compound, space group, system, method, result
Tl4Ni7(PO4)6, Cm, -, r2SCAN+U, number of electrons in occupied 3p states per P atom 1.0; VBM-referenced center of mass of the occupied P 3p partial DOS -5.76 eV; number of electrons in occupied 2p states per O atom 5.1; VBM-referenced center of mass of the occupied O 2p partial DOS -3.52 eV
WPt2Au, #123, -, DFT-r2SCAN, optical reflectivity R at 450 nm 61 %; optical reflectivity R at 550 nm 57 %; optical reflectivity R at 633 nm 64 %; optical reflectivity R at 650 nm 65 %
MnPd4Au, C2/m, -, DFT-r2SCAN, enthalpy of formation -0.28 eV/atom
ScZr3, Pmmn, -, DFT-r2SCAN, real part of the dielectric constant at a wavelength of 633 nm -0.99; imaginary part of the dielectric function at 633 nm 27
CrSbO5, C2/c, -, r2SCAN+U, elastic constant C44 11.7 GPa; elastic constant C55 77.1 GPa; elastic constant C66 38.3 GPa; elastic constant C15 17.6 GPa; elastic constant C25 35.3 GPa; elastic constant C35 -21.3 GPa
Sr3PbTe4, #123, -, r2SCAN+rVV10, electron effective mass for density of states calculations 0.58 m_e; CB effective density of states at 300 K 1.1e+19 cm^-3; energy offset of the second conduction band from the first 0.30 eV; hole eff. mass 0.27 m_e; m_dh* 1.1 m_e; 300 K effective density of valence-band states N_V 2.9e+19 cm^-3
GdFeSi, P4/nmm, 155Gd Mössbauer spectrum, DFT-r2SCAN, Gd IS (vs. SmPd3 source) 0.39 mm/s; electric quadrupole interaction parameter eQV_zz for gadolinium -1.40 mm/s; V_zz(Gd) -3.18 ×10²¹ V/m²; (V_xx − V_yy)/V_zz at the Gd site 0.00
RaCoAm2S5, I4/mcm, -, DFT-r2SCAN, Ra 6d projected DOS at the Fermi level (states/eV per Ra atom) 0.057; Co 3d projected DOS at the Fermi level (states/eV per Co atom) 0.32; Am 6d projected DOS at the Fermi level (states/eV per Am atom) 0.091; Am 5f projected DOS at the Fermi level (states/eV per Am atom) 2.25; S 3p projected DOS at the Fermi level (states/eV per S atom) 0.24
TaWMo4, #65, -, DFT-r2SCAN, shear modulus 123 GPa; Young's modulus of elasticity 321 GPa; ν 0.30; density 12.9 g/cm3; hydrostatic bulk modulus 271 GPa; universal anisotropy index A^U 0.20
BCl3, #176, -, DFT-HSE06, calculated smallest direct gap 6.31 eV; calculated band-gap energy (incl. SOC) 5.91 eV
Sr8In2P, #12, -, DFT-r2SCAN, elastic constant C46 0.4 GPa
YInS3, #40, -, r2SCAN+rVV10, m_dh* 1.5 m_e; 300 K effective density of valence-band states N_V 4.6e+19 cm^-3; splitting of the top two valence bands 0.18 eV